Computed values

1. Zr3Pd2Si4 (space group C2/m, monoclinic): DFT-r2SCAN (remark: metallic, and in good metals electrons carry most of the heat) bulk/shear modulus ratio 2.38, longitudinal wave speed cL 6.12 km s⁻¹, transverse speed of sound 3.18 km s⁻¹, mean sound speed 3.55 km s⁻¹, Debye temperature (ΘD) 415 K, κL,min 1.1 W/(m K)
2. LaSc2O4 (space group Fd-3m, cubic): DFT-r2SCAN (remark: metallic, and in good metals electrons carry most of the heat) bulk/shear modulus ratio 3.53, longitudinal wave speed cL 6.45 km s⁻¹, transverse speed of sound 2.92 km s⁻¹, mean sound speed 3.30 km s⁻¹, Debye temperature (ΘD) 404 K, κL,min 1.2 W/(m K)
3. Mg2HfPt (space group F-43m, cubic): DFT-r2SCAN bulk/shear modulus ratio 1.93, longitudinal wave speed cL 4.45 km s⁻¹, transverse speed of sound 2.46 km s⁻¹, mean sound speed 2.74 km s⁻¹, Debye temperature (ΘD) 313 K, κL,min 0.77 W/(m K)
4. C12H8AgN2O4 (space group P21/c): r²SCAN+rVV10 bulk/shear modulus ratio 2.79, longitudinal wave speed cL 3.90 km s⁻¹, transverse speed of sound 1.92 km s⁻¹, mean sound speed 2.16 km s⁻¹, Debye temperature (ΘD) 299 K, κL,min 0.93 W/(m K)